Simulation summary

compound & symmetry & system & experiment & method & calculated bandgap energy [eV] \\
\hline
Zn4SSe3 & Cm & Cm order with 46% unlike pairs & - & r²SCAN & 2.0 \\
Sn2SiGeO8 & P1 & -1.6% biaxial strain in the (010) plane & - & PBEsol & 2.6 \\
Cs₆CuAgO₂ & P-6m2 & - & - & r²SCAN & 1.7 \\
ZnSiN₂ & P3m1 & +2.4% biaxial strain in the (0001) plane & - & PBEsol & 0.5 \\
HfSi2CGe2 & Cm & - & - & RPBE & 0.0 \\
litharge (PbO) & - & +0.75% biaxial strain in the (001) plane & unstrained PbO (litharge (α, tetragonal), P4/nmm): band gap = 1.9 eV & PBE0@PBE & 2.8 \\
AuInS₃ & C2/c & - & - & HSE06@PBE & 1.2 \\
HfZrO4 & Pmmn & - & - & GW (G0W0 from PBE) & 5.8 \\